* Ba2Y2Zn3Ag5 (P1): r2SCAN+SOC (remark: doubtful: it includes the strain energy of another functional's geometry) formation energy -0.24 eV per atom